Computed values

* reaction Ru(Me-amd)2* + O* → Ru(CH3NC(CH3)NCH2)(Me-amd)* + OH* on Ru(0001), Me-amd: N,N'-dimethylacetamidinate: RPBE//rev-vdW-DF2 (remark: this method puts whole depositions too far uphill) reaction energy (each species adsorbed separately) 0.39 eV
* decomposition of surface-bound CH3CC to surface-bound CH2CC and hydrogen adatom on Mo(111): optB88-vdW//rev-vdW-DF2 (remark: not checked against measurements) reaction energy (each species adsorbed separately) -0.37 eV